First-principles data

crystal  symmetry  functional  result
La2Ir  Pnma  r2SCAN meta-GGA  DOS at the Fermi level (SOC included) 0.82 per eV per atom; cohesive energy with SOC 5.36 eV/atom
Au3Ge  Pmmn  r2SCAN meta-GGA  DOS at the Fermi level (SOC included) 0.28 per eV per atom
Mg4PtAg  C2/m  r2SCAN meta-GGA  DOS at the Fermi level (SOC included) 0.28 per eV per atom
Sr2Pt3AgAs4  P-4m2  r2SCAN meta-GGA  DOS at the Fermi level (SOC included) 0.29 per eV per atom
Ti4Ir3Cu  Fmmm  r2SCAN meta-GGA  DOS at the Fermi level (SOC included) 0.70 per eV per atom; cohesive energy with SOC 5.96 eV/atom
LaRh6Bi4  P-6m2  r2SCAN meta-GGA  DOS at the Fermi level (SOC included) 0.57 per eV per atom
Y3Rh8Sb4  Fm-3m  r2SCAN meta-GGA  DOS at the Fermi level (SOC included) 0.59 per eV per atom
Sr4NiSn8  Pmm2  r2SCAN meta-GGA  DOS at the Fermi level (SOC included) 0.53 per eV per atom
ordered VW0.2Mo0.8  P4/mmm  r2SCAN meta-GGA  DOS at the Fermi level (SOC included) 0.65 per eV per atom
MgNi2Sn4  R-3m  r2SCAN meta-GGA  DOS at the Fermi level (SOC included) 0.33 per eV per atom
Pd8Al2Sn  C2/m  r2SCAN meta-GGA  DOS at the Fermi level (SOC included) 0.39 per eV per atom
Tl2CuBr3Cl  Immm  r2SCAN+rVV10  DOS at the Fermi level (SOC included) 0.16 per eV per atom
AgCuZnGeTe4  I-4  r2SCAN+rVV10  DOS at the Fermi level (SOC included) 0.05 per eV per atom
Li2ScHfPd2In2  P-4m2  r2SCAN meta-GGA  DOS at the Fermi level (SOC included) 0.47 per eV per atom
ScHf4N4  I4/m  r2SCAN meta-GGA  DOS at the Fermi level (SOC included) 0.31 per eV per atom; cohesive energy with SOC 7.00 eV/atom
CrPtGa  Cm  r2SCAN meta-GGA  DOS at the Fermi level (SOC included) 0.32 per eV per atom